First-principles data

With ωB97X-D3(BJ), we obtain for gaseous Pd(OH)(dmap)⁻ (doublet, anion of: (1-dimethylamino-2-propoxo)(hydroxo)palladium) a Hirshfeld charge on Pd of 0.35 e, a Hirshfeld charge on the OH ligand of -0.58 e, a Hirshfeld charge on the 1-dimethylamino-2-propoxo ligand of -0.77 e, an integrated spin density on the Pd atom (Hirshfeld partitioning) of 0.84, a Hirshfeld spin on the coordinated OH group of 0.03 and a Hirshfeld spin population on the 1-dimethylamino-2-propoxo ligand of 0.13.